crystal; method; remark; result
monoclinic ZrO2(110)/CaB2O4(101) stack; r²SCAN+rVV10; -; "work of separation 1.27 J/m²; shortest distance across 1.37 Å; interface dipole -0.34 eV"
Ti5Si3(0001)/CeO2(111) stack; r²SCAN+rVV10; this method failed a lab check: work of separation; work of separation 2.60 J/m²
P21/c TlAsS2(001) on R3m MoS2(0001); r²SCAN+rVV10; -; "work of separation 0.33 J/m²; shortest distance across 3.23 Å; interface dipole -0.30 eV"
ThN(100)/Y2C3(100) stack; r²SCAN+rVV10; -; "work of separation 1.84 J/m²; shortest distance across 2.34 Å; contact potential -0.62 eV"
Y2Ti2O7(100)/ScTaO4(010) stack; r²SCAN+rVV10; -; "work of separation 1.49 J/m²; shortest distance across 2.01 Å; interface dipole 0.29 eV"
RuAl(100)/ZnSb2O6(100) stack; r²SCAN+rVV10; this method failed a lab check: work of separation; work of separation 2.94 J/m²
P63/mmc InSe(0001) on Pnma SrV2O6(001); r²SCAN+rVV10; -; "work of separation 0.25 J/m²; shortest distance across 3.11 Å; interface dipole 0.05 eV"
CuInSe2(101)/AgAlSe2(101) stack; r²SCAN+rVV10; -; "work of separation 1.12 J/m²; shortest distance across 2.40 Å; interface dipole -0.06 eV"